Simulation summary

ZrS₂ in P2₁/c, #14 | PET-OMAD-S (machine-learned potential) | ΔE (vs. P42/nmc phase) -165.9 meV atom⁻¹
ZrSe2 in P21/c | r2SCAN (remark: doubtful: it includes the strain energy of another functional's geometry) | ΔE (vs. P42/nmc phase) -182.1 meV atom⁻¹
anatase HfO₂ in I4₁/amd, #141 | PBEsol | ΔE (vs. P42/nmc phase) -7.26 meV atom⁻¹